{"formula": "Sc4CS2", "sg": "Cmmm", "xc": "DFT (r2SCAN)", "N(EF) [per eV per atom]": 0.45}
{"formula": "Sr2RuRhGe2", "sg": "P-4m2", "xc": "DFT (r2SCAN)", "ε″ (interband, 0.5 eV)": 1.3, "ε″ (interband, 0.75 eV)": 6.8, "ε″ (interband, 1 eV)": 27, "ε″ (interband, 1.25 eV)": 24, "ε″ (interband, 1.5 eV)": 19, "ε″ (interband, 2 eV)": 13}
{"formula": "Cs4InBr5", "sg": "I4", "xc": "r2SCAN+rVV10", "band center ε_4p − E_VBM of occupied Br states [eV]": -1.73}
{"formula": "Rb2Pa3UO12", "sg": "R-3m", "xc": "DFT (r2SCAN)", "U–O nearest-neighbor distance [Å]": 2.07, "Pa–O nearest-neighbor distance [Å]": 2.15, "Rb–O nearest-neighbor distance [Å]": 3.23}
{"formula": "NdCrGe3", "sg": "P63/mmc", "xc": "DFT (r2SCAN)", "optical reflectivity R at 450 nm [%]": 54, "optical reflectivity R at 550 nm [%]": 56, "optical reflectivity R at 633 nm [%]": 54, "optical reflectivity R at 650 nm [%]": 54}
{"formula": "Ca2SeF2", "sg": "I4/mmm", "xc": "DFT (r2SCAN)", "E_form [eV atom⁻¹]": -3.4}
{"formula": "Mg2Pd4SnBi", "sg": "R-3m", "xc": "DFT (r2SCAN)", "bulk elastic modulus [GPa]": 109}
{"formula": "C5H5NO4S", "sg": "P212121", "xc": "r2SCAN+rVV10", "mh* along b [m_0]": 10, "hole effective mass along [100] [m_0]": 16, "effective hole mass along the crystallographic c axis [m_0]": 42}
{"formula": "BaMnFeAs2", "sg": "I-4m2", "xc": "DFT (r2SCAN)", "Fe–As nearest-neighbor distance [Å]": 2.50, "Mn–As nearest-neighbor distance [Å]": 2.50, "Ba–As nearest-neighbor distance [Å]": 3.46}
{"formula": "La2Pt3Ga2", "sg": "Cmcm", "xc": "DFT (r2SCAN)", "Re(ε) at 633 nm": 0.63, "ε″(633 nm)": 15}
{"formula": "ScHf2N3", "sg": "P-3m1", "xc": "DFT (r2SCAN)", "cell volume per atom [Å³/atom]": 12}
{"formula": "PdCu5Ga2", "sg": "Pbam", "xc": "DFT (r2SCAN)", "cell volume per atom [Å³/atom]": 13}
{"formula": "barium molybdate(VI)", "sg": "Pnma", "xc": "hybrid DFT (HSE06)", "computed VBM–CBM gap [eV]": 5.9, "observed": "BaMoO4 (scheelite, I41/a): optical gap = 4.5 eV (powder, ball-milled 5 h at 500 rpm, crystallite size 24 nm, UV-Vis absorption)"}
{"formula": "HfVSb", "sg": "I4/mmm", "xc": "DFT (r2SCAN)", "DOS at the Fermi level (SOC included) [per eV per atom]": 0.48}
{"formula": "ScZr5Rh6", "sg": "Cmmm", "xc": "DFT (r2SCAN)", "average net Bader charge per Sc atom [e]": 1.57, "average net Bader charge per Zr atom [e]": 1.58, "average net Bader charge per Rh atom [e]": -1.58}
{"formula": "YW2Fe10", "sg": "Immm", "xc": "DFT (r2SCAN)", "DOS at the Fermi level (SOC included) [per eV per atom]": 0.52, "binding energy per atom relative to free atoms (SOC included) [eV atom⁻¹]": 4.94}